DFT results

formula; space group; functional; remark; energy of mixing from Fe4Pd5 and Fe4Pt5 in the I4/mmm structure [meV/atom]
Fe₄Pd₂Pt₃; Fmm2, orthorhombic; HSE06; doubtful: it includes the strain energy of another functional's geometry; -11.58
Fe4PdPt4; I4/mmm; HISS; doubtful: it includes the strain energy of another functional's geometry; 4.665
Fe₄Pd₃Pt₂; Imm2, orthorhombic; HISS; doubtful: it includes the strain energy of another functional's geometry; -44.88